Compound	Space group	System	Functional	Remark	Result
decomposition of SiCl2* to SiCl* + Cl* over Co/Si-terminated CoSi(100) in the presence of preadsorbed atomic oxygen (10.2 atoms/nm²)	-	slab cell with a surface area of 1.17 nm²	harmonic transition-state theory on rev-vdW-DF2	this method missed its lab check on clean surfaces' barriers; the surface itself rearranges; the layer rearranges into a lower form than its reference; an adsorbed state may be short-lived; the saddle has no imaginary mode on a rigid slab; counts from the reactant's rearranged layer; may include a further rebuilding of the surface	log10 of the site-normalized backward rate constant in s⁻¹ at unit coverages, 300 °C 11.4
reaction Al(N(CH3)2)(Cp)* → Al(N(CH3)2)* + (Cp)* on Al/Cu-terminated η2-CuAl(001) (axes b < c < a)	-	-	optB88-vdW//rev-vdW-DF2	the same calculation in rev-vdW-DF2 missed its lab check	activation energy from the adsorbed reactant 0.53 eV
reaction Ni(CH3CH(CH2)CH3)Cl* → Ni(CH3C(CH2)CH3)Cl* + H* on Al-terminated Ni2Al3(10-11)	-	-	harmonic transition-state theory on optB88-vdW//rev-vdW-DF2	the same calculation in rev-vdW-DF2 missed its lab check on barriers; the barrier may be too low, as DFT didn't follow the whole path	base-10 logarithm of the forward reaction rate constant in s⁻¹ at 200 °C 9.6; base-10 logarithm of the forward reaction rate constant in s⁻¹ at 300 °C 10.1; base-10 logarithm of the forward reaction rate constant in s⁻¹ at 400 °C 10.5; log10 of the site-normalized backward rate constant in s⁻¹ at unit coverages, 300 °C 8.4
amorphous In-Ga-Zn oxide (In:Ga:Zn = 3:1:1)	-	O atom (neighbours Zn at 1.93 Å (which has 4 O), In at 2.10 Å (5 O), In at 2.18 Å (6 O), In at 2.22 Å (6 O)), defect-free, quenched sample 5, 1 eV broadening, energy scale calibrated to ZnO's measured peak	LAK with a full core hole on r2SCAN geometries	such values missed their lab check; a learned potential made the glass	oxygen K-edge photoabsorption onset (defined by σ reaching 0.25 Mb) 532.00 eV; normalized first moment of the O K-edge XAS spectrum over 528–548 eV 538.37 eV; position of the 1st of 3 absorption peaks at the O K edge 534.0 eV; O K-edge photoabsorption peak location (no. 2 of 3) 536.4 eV; O K-edge XAS peak energy E_peak (3rd of 3) 538.0 eV
a-InGaZnO4 cooled at a rate of 3 × 10¹² K/s	-	O atom (bonded to 2 In and 1 Ga; 3.21 Å from the defect) at an O vacancy holding two H (charge +2; as one H on metal and a hydroxyl; the missing O was bonded to 2 In and 2 Zn; nearest metals In at 2.1 Å, In at 2.1 Å, Zn at 2.2 Å, Zn at 2.5 Å and Ga at 3.4 Å)	LAK on r2SCAN geometries	such values missed their lab check; a learned potential made the glass	¹⁷O quadrupole coupling C_Q (eQV_zz/h) 3.55 MHz
the reaction CCCH2CC(O)O* → CCH2CC(O)O* + C* on Ir(100)	-	-	rev-vdW-DF2	this method missed its lab check	activation energy from the adsorbed reactant 0.83 eV
zero-bias junction of w-Ga0.67Sc0.33N(0001) with Si-terminated NiSi2(111) on both sides	-	8 cation planes thick, ordered alloy with zigzag chains of the rarer cation, fluorite-type NiSi2 strained to fit the film, abrupt single-domain model, at the interface that the polarization points away from	r2SCAN+rVV10	not checked against measurements	d_int (last cation plane of the film to first plane of the electrode) 2.43 Å; Δz_buckling (first electrode layer) 0.13 Å; areal Bader charge density of the nearer half of the electrode 5.11 e/nm²; ⟨q_Bader⟩ of the film's outermost N atoms -1.83 e; greatest out-of-plane protrusion of the film's N atoms past its interfacial cation layer 0.77 Å
Al0.25Ga0.75N/Si3N4 heterostructure formed on the polar surfaces of Al0.25Ga0.75N	-	N vacancy (charge +1; 2.3 Å into the amorphous Si3N4 from the interface at the N face (000-1) of Al0.25Ga0.75N; nearest its centre are H at 1.3 Å, N at 1.6 Å and Si at 1.8 Å) in a stack	PBEsol on HSE06 geometries	atoms' shifts narrowly missed their lab check; one small model of the interface; includes a wider rearrangement of the stack; a bond of the stack has broken; a lower structure may be missing	initial-state N 1s core-electron binding energy shift (ΔCEBE) induced by the defect on one atom lying 3.6 Å from its centre, the 2nd of 3 classes at that radius from highest to lowest value 0.19 eV; defect-induced ΔEB(N 1s) (initial state, one atom 3.6 Å from the defect center, highest of 3 distinct values there) 1.65 eV
amorphous W2C with one added Hf atom	-	inserted into the largest voids, then relaxed, average over sites	RPBE on r2SCAN geometries	the same calculation in r2SCAN missed its lab check; a learned potential made the glass; an estimate, as the glass settled further at some sites; the glass settled further at some sites; other atoms move most in some hops; single hops understate the barrier to diffusion	saddle-point energy of the lowest-barrier hop relative to bulk Hf 3.31 eV
non-crystalline As2Se3	-	reaction As-Se + HF → As-F + H-Se of one molecule with one As-Se bond, before the reactant molecule is introduced, at a 2.41 Å bond chosen as representative, target As bound to 3 Se, leaving-group Se shared by 2 As with a bridging angle of 94°	r2SCAN+rVV10	a learned potential made the glass	attacked-As Bader charge 0.48 e; leaving Se Bader charge -0.34 e
hydroxylated anatase TiO2(001), with 4.7 terminal OH per nm²	-	F atom (bonded to Cl) of intact adsorbed ClF3, coverage 0.78 per nm²	r2SCAN+rVV10	the real surface's full reconstruction is left out; partly dissociated, with a bond stretched by over 18%	F–Cl bond length 1.79 Å; vertical position with respect to the top non-H surface atom prior to adsorption 2.0 Å
zinc-blende Ge0.5Si0.5	-	niobium at the silicon position, ordered model, q = -1, spin moment 2 μB	PBEsol (partly with r2SCAN force constants) + T-matrix	not checked against measurements; leaves out scattering by the defect's spin or reorientation; from a small supercell, whose images affect the defect strongly; the real, disordered material conducts heat much less well	lowest phonon scattering resonance frequency (sharp or broad) from phase-shift analysis 1.7 THz
free-standing TiO2 in the rutile structure (P42/mnm, (110) slab, thickness = 6 cation layers)	-	2×1 supercell, non-passivated, 1 Mg_Ti and 1 V_O in each 38 Å² cell, dopants placed in the interior (middle) layers	r2SCAN+rVV10	not checked against measurements	mean doping-induced bond-vector change in cation layer 1 from the surface, averaged over both faces 0.02 Å; mean doping-induced bond-vector change in cation layer 2 from the surface, averaged over both faces 0.04 Å; mean doping-induced bond-vector change in cation layer 3 from the surface, averaged over both faces 0.29 Å
monoclinic zirconia	P2_1/c, No. 14	pair made of yttrium at the zirconium position and nitrogen at the oxygen position, charge +1, spin 1/2, on the O site with 3 Zr at a mean 2.09 Å, about C1 symmetry, nucleus: Zr with 7 O at 2.07 to 2.32 Å, 3.19 Å from the atom with the most spin	HSE06	-	quadrupole interaction constant eQV_zz/h for zirconium-91 -47.3 MHz; asymmetry parameter of the electric-field-gradient (EFG) tensor 0.17; net spin within the atom's Voronoi cell 0.007 electrons; integrated s spin density inside the atomic PAW sphere 0.002 electrons; Np↑ − Np↓ in the atom's PAW sphere 0.001 electrons; Nd↑ − Nd↓ in the atom's PAW sphere 0.004 electrons
monoclinic HfO2(010) between W(110) electrodes with 5.6 more O per nm²	-	O atom (bonded to 3 W at 2.01 to 2.19 Å; 3.2 Å from the defect's centre; 1.1 Å outside the electrode's outer plane) at La on Hf's site (2.7 Å into the monoclinic HfO2(010) from the electrode's outer plane) in a stack	r2SCAN ΔSCF	atoms' shifts narrowly missed their lab check; one small model of the interface; includes a wider rearrangement of the stack; atoms move off their sites; the shift's zero is unsure by a few tenths of an eV	O 1s XPS chemical shift relative to the average binding energy 3–5.5 Å from the metal electrode in defect-free monoclinic HfO2(010) -0.48 eV
Cu at the Σ3 (111)[1-10] symmetric tilt grain boundary in bcc W	-	interstitial, 5.75 solute atoms per nm²	r2SCAN + Landauer transport	this method missed its lab check on pure metals' clean boundaries; may not be converged	solute-induced increase in specific grain boundary resistance -0.46 fΩ m²; specific resistance (resistance × area) 1.01 fΩ m²; mean reflection coefficient for electrons 46.1 %; conductance per area from the Landauer formula 0.4555 ×10¹⁵ S/m²
reactant complex of the gas-phase protolysis Al(CH3CH(CH3)O)(CH3)2 + CH3SH → Al(CH3S)(CH3)2 + CH3CH(CH3)OH	-	singlet state	ωB97X-D3(BJ)	-	entropy relative to the separated reactants at 298 K and 1 bar -179.6 J/(mol K); sum of Hirshfeld charges on the atoms of the first reactant -0.28 e
Cu3Au	Pm-3m	(100) surface, L12 structure, 18.7 Å slab, relaxed in the 1×1 cell, cut between atomic planes 1.87 Å apart, with Cu outermost on one side and Cu and Au on the other, on the side cut with Cu and Au outermost, for the outermost Au atom	r2SCAN	-	atomic displacement along the outward surface normal from the bulk-truncated position 0.00 Å; lateral atomic relaxation from the bulk-truncated position 0.00 Å; net Bader charge -0.46 e; d_min(Au-Cu) 2.637 Å
a-SiO2 with a free-OH surface coverage of 1.4 groups/nm²	-	etch step (*O)3SiF + HF(g) → (*O)2SiF2 + *OH (HF breaking the Si-O back bond, with a neighbouring group of the surface as the proton's relay), site: Si, initial bonds: F 1.58 Å, O 1.63 Å, O 1.63 Å, O 1.65 Å, bond broken: 1.63 Å, cell area: 1.45 nm²	HSE06-D3(BJ)//r2SCAN+rVV10	not checked against measurements; one patch of a glass that a learned potential made; one site of one small amorphous model; other bonds change too; the surface is metastable, as it has a lower form	ΔE (separated reactants → product) -1.23 eV
a free-standing (11-20) film of 10 cation layers cut from α (corundum, R-3c) Ga2O3	-	indexed on a 5.0 × 5.0 × 13.4 Å cell, bare	one-shot HSE06 on r2SCAN+rVV10 orbitals and geometries	this method missed its lab check; the k-mesh can miss a band edge	E_vac − E_VBM(bulk) averaged over both surfaces 9.10 eV
pristine Cu(111)	-	surface Cu atom (bonded to 9 Cu, and to Si of the adsorbate; level with the adsorbate-free surface's top heavy atom) beside intact adsorbed SiCl3, θ = 1.14 nm⁻²	r2SCAN ΔSCF on r2SCAN+rVV10 geometries	its lab check passed, but had no case like this	EB(Cu 2p3/2) (EF = 0, calibrated to one experimental line) 933.23 eV; Cu 2p3/2 chemical shift referenced to the substrate's own Cu 2p3/2 line 0.43 eV; ΔBE_initial(Cu 2p3/2) vs. substrate peak 0.61 eV; final-state contribution to the Cu 2p3/2 core-level shift relative to the substrate peak -0.18 eV
CoSi2(110) surface reaction SiI3N(C(CH3)(NCH(CH3)2))(CH(CH3)2) → iPr-amd + SiI3 (Co/Si termination, all species adsorbed)	-	iPr-amd: N,N'-diisopropylacetamidinate	harmonic transition-state theory on optB88-vdW//rev-vdW-DF2	the same calculation in rev-vdW-DF2 missed its lab check on barriers	log10 of the site-normalized backward rate constant in s⁻¹ at unit coverages, 300 °C -14.7; log10 of the reaction probability per gas-surface collision at 300 °C -8.0
Si0.75Ge0.25(001)-(2×1) with H background coverage around the reaction site, fully strained to Si (−1.0%)	-	reaction Cl* + H* → HCl(g) (recombinative desorption) at neighbouring atoms of two dimers in one row (Si-Cl and Ge-H), in-plane supercell area 2.36 nm²	HSE06-D3(BJ)//r2SCAN+rVV10	not checked against measurements; one random arrangement of the alloy	reaction energy with products at infinite separation 2.92 eV; reaction energy ΔE before by-product desorption, products adsorbed 2.67 eV; desorption energy E_des (gaseous product) 0.25 eV
non-crystalline In-Ga oxide of metal composition In:Ga = 1:1	-	In atom (with a share of the trapped electrons; neighbours O at 2.14, 2.18, 2.20 and 2.51 Å; nearest metal Ga at 2.67 Å; 1.65 Å from the defect) at an O vacancy (charge 0; the missing O was bonded to 1 In and 2 Ga; nearest metals Ga at 1.5 Å, In at 1.6 Å, Ga at 2.6 Å, Ga at 3.3 Å and In at 3.4 Å)	HSE06 ΔSCF on r2SCAN geometries	not checked against measurements; a learned potential made the glass	indium 3d core-level binding energy minus its mean value in the film without defects -0.06 eV
single Rh interstitial in amorphous SiO2 containing one OH group for every six Si atoms	-	in charge state +1, EF = (E_VBM + E_CBM)/2, averaged over the most favourable site per cell	r2SCAN	not checked against measurements; the glass is a bond-switching model	dissolution energy relative to bulk Rh 3.17 eV; solution energy relative to a free Rh atom -2.24 eV
the reaction Ru(PhEt)(chd)* → Ru(PhEt)* + chd* on Ru(0001) precovered with 7.5 O per nm²	-	1.59 nm² cell, PhEt: ethylbenzene, chd: 1,3-cyclohexadiene	optB88-vdW//rev-vdW-DF2	the same calculation in rev-vdW-DF2 missed its lab check on clean surfaces' barriers; the path may rise further; only an estimate, as no saddle converged	activation energy from the adsorbed reactant 1.08 eV
amorphous In-Ga-Zn oxide (In:Ga:Zn = 1:4:1)	-	O atom (bonded to 2 Ga and 1 Zn at 1.83 to 1.99 Å), defect-free, quenched sample 8	HSE06 on r2SCAN geometries	such values missed their lab check; a learned potential made the glass	¹⁷O quadrupole coupling C_Q (eQV_zz/h) 4.86 MHz
CH3NH2 adsorbed on the Si/Ti termination of Ti5Si3(0001)	-	-	detailed balance with unit sticking on rev-vdW-DF2	this method missed its lab check on binding energies; the program warned about an electronic state	log10 of the desorption rate constant in s⁻¹ at 200 °C 2.3; log10 of the desorption rate constant in s⁻¹ at 300 °C 4.7; log10 of the desorption rate constant in s⁻¹ at 400 °C 6.3
reaction CHCCHCHCHO* + O* → CHCCHCHCO* + OH* on the Pt(111) surface	-	-	rev-vdW-DF2	not checked against measurements	ΔrE for separately adsorbed species -0.69 eV
amorphous Al2O3 on amorphous In3GaZn2O8	-	Ga atom (bonded to 4 O at 1.85 to 1.92 Å; 2.8 Å from the defect's centre; 1.2 Å into the amorphous In3GaZn2O8 from the interface) at an O vacancy with added H (charge +1; 0.8 Å into the amorphous In3GaZn2O8 from the interface) in a stack	HSE06 ΔSCF	atoms' shifts narrowly missed their lab check; one small model of the interface	Ga 2p CLS vs. the same atom with the defect absent 0.44 eV
4H-SiC (P63mc) with Se on 6.25% of the C sites (3.0×10²¹ cm⁻³)	-	periodic array of neutral dopants, site beside 4 Si (hexagonal), at the undoped r2SCAN lattice, site symmetry 3m, no spin-orbit coupling	TASK on r2SCAN geometries	not checked against measurements; the structure may be peculiar to so small a cell; another form is close in energy, and other methods may prefer it	shift of the lowest VBM sublevel (doped − undoped) -0.490 eV; spectral weight carried by the lowest component of the split valence band maximum 26 %; change in energy with doping of the next-to-lowest level arising from valence band edge splitting 0.179 eV; Bloch spectral weight of the second level of the split VBM in order of increasing energy 70 %
non-crystalline In-Zn oxide of metal composition In:Zn = 1:2	-	Zn atom (bonded to 4 O; 2.01 Å from the defect) at an O vacancy (charge +2; the missing O was bonded to 4 Zn; nearest metals Zn at 2.0 Å, Zn at 2.1 Å, Zn at 2.3 Å, Zn at 2.5 Å and Zn at 3.5 Å)	HSE06 on r2SCAN geometries	such values missed their lab check; a learned potential made the glass; includes a lasting rearrangement of the glass	⁶⁷Zn C_Q 26.1 MHz